Computed values

rhombohedral ordered Hg₀.₅Zn₀.₅Se₀.₂₅Te₀.₇₅ (R3m, no. 160), chlorine incorporated on the selenium sublattice (ClSe), 1 in 4; DFT (LDA); calculated highest occupied to lowest unoccupied eigenvalue gap 0.000 eV
SrSbS2I (P21/m), (110) surface, 12.6 Å film; hybrid DFT (HSE06); VBM depth below vacuum 6.46 eV
triclinic BiBrCl₅InRb₂ (P1, no. 1); hybrid DFT (HSE06); average Br nearest-neighbor distance 2.899 Å
trigonal ordered Mg₀.₂₅Cd₀.₅Hg₀.₂₅Te (P3m1, no. 156); MACE-MPA-0+D3(BJ) (machine-learned potential); formation energy from the elements -0.40 eV/atom
Rb2CdNiF6 (Fm-3m); DFT (r2SCAN) (remark: not the ground state); length of lattice vector a 8.462 Å
Zr6MoW3 (Amm2); hybrid DFT (HSE06); electronic DOS in a window of about ±0.4 eV centered on the Fermi energy 1.074 states/eV per atom
monoclinic Na₂ZrSe₃ (sodium zirconium selenide) (C2/m, no. 12), (010) surface, 6.0 Å film; hybrid DFT (HSE06); calculated E_gap 1.64 eV
A15 IrMo₃, copper incorporated on the iridium sublattice (CuIr), 1 in 8; TM (remark: doubtful: it includes the strain energy of another functional's geometry); substitution energy E_sub 0.83 eV
orthorhombic O₄STe(010) surface (Ima2, no. 46), 12.3 Å film; DFT (r2SCAN); calculated E_gap 3.16 eV
LaPb (I41/amd), (001) surface, 5.5 Å film; hybrid DFT (HSE06) (remark: doubtful); vacuum work function 2.66 eV
orthorhombic CuHgIS(010) surface (Pna2₁, no. 33), 8.3 Å film; DFT (r2SCAN); electron affinity 4.12 eV
tetragonal CaLa₂Zn intermetallic (P4mm, no. 99), neutral vacant lanthanum site (VLa) (13-fold site), 32-atom cell; DFT-PBEsol; electronic DOS in a window of about ±0.4 eV centered on the Fermi energy 1.123 states/eV per atom
trigonal Ac₂BrH₂P (P3̄m1, no. 164), neutral vacant phosphorus site (VP), 24-atom cell, from the pure elements; SevenNet-0 (machine-learned potential); defect formation enthalpy ΔHf 2.81 eV
monoclinic ordered BeZn₂Te₀.₅Se₂.₅ (Cm, no. 8); DFT (r2SCAN); electron effective mass 0.16 m_e
Sc3InGaN5 (Imm2), (010) surface, 4.5 Å film; r2SCAN+rVV10; VBM depth below vacuum 4.19 eV
monoclinic Fe₂Co₃Ni₂ intermetallic (C2/m, no. 12), (100) surface, 11.5 Å film; DFT (r2SCAN); vacuum work function 4.09 eV